Computed values

Q: What does transition-state theory on ωB97M-V//PBE0-D3(BJ) give for the gas-phase reaction TeH(NCO) → Te + HNCO (remark: not checked against measurements; the products need a change of spin)?
A: The log10 k∞ (s⁻¹) at 200 °C is -5.9, the log10 k∞ (s⁻¹) at 300 °C is -2.5 and the log10 k∞ (s⁻¹) at 400 °C is -0.1.

Task: estimate the transition-state theory on ωB97M-V//PBE0-D3(BJ) result for the gas-phase reaction SiH3Br → SiH2 + HBr (remark: not checked against measurements; the saddle lies below the separated products).
Answer: log10 k∞ (s⁻¹) at 200 °C -17.4, log10 k∞ (s⁻¹) at 300 °C -11.7 and log10 k∞ (s⁻¹) at 400 °C -7.8